Calculations on Au5Sr (space group R32, No. 155) with r2SCAN yield an EFG Vzz (Sr) of -3.50 ×10²¹ V/m², a quadrupole asymmetry parameter for strontium of 0.00, a Sr NQCC (absolute value) of 25.8 MHz and a highest NQR transition frequency for Sr of 4.30 MHz.
Calculations on caustic potash (KOH) (space group Cmc21, No. 36) with r2SCAN yield an EFG Vzz (K) of 1.30 ×10²¹ V/m², a quadrupole asymmetry parameter for potassium of 0.31, a K NQCC (absolute value) of 1.89 MHz, a highest NQR transition frequency for K of 0.959 MHz, an EFG Vzz (O) of 12.1 ×10²¹ V/m² and a quadrupole asymmetry parameter for oxygen of 0.05.
Calculations on Ge6Mn6Tb (space group P6/mmm, No. 191) with r2SCAN yield an EFG Vzz (Mn) of -4.14 ×10²¹ V/m², a quadrupole asymmetry parameter for manganese of 0.73, a Mn NQCC (absolute value) of 33.1 MHz and a highest NQR transition frequency for Mn of 9.15 MHz.
Calculations on BaCdLaO6Ta (space group Cm, No. 8) with r2SCAN yield an EFG Vzz (Ba) of -10.9 ×10²¹ V/m², a quadrupole asymmetry parameter for barium of 0.65, a Ba NQCC (absolute value) of 62.2 MHz, a highest NQR transition frequency for Ba of 33.2 MHz, an EFG Vzz (La) of -10.1 ×10²¹ V/m² and a quadrupole asymmetry parameter for lanthanum of 0.34.